Sn2SSe3 (space group P3m1, no. 156), in the W2SSe3 lattice
functional: PBE+D3(BJ)+SOC
density of states within about 0.2 eV of the Fermi level: 0.535 states/eV per atom